Computed values

orthorhombic tridymite (SiO₂) (C222₁), (1 1 0) surface plane, 13.2 Å film by r2SCAN => IP 6.80 eV; vs observed: SiO2 (amorphous): ionisation energy = 9.4 eV
SnTaS₄ (P2/m), ultrathin sheet, 2 layers by PBE+D3(BJ) => vacuum work function 5.57 eV
TiZrSr₂O₆ (I4/m), (1 0 0) surface plane, 11.2 Å film by PBEsol => IP 6.18 eV
monoclinic BiBaO₃ (C2/m) by MACE-MPA-0 (machine-learned potential) => E_form -1.98 eV per atom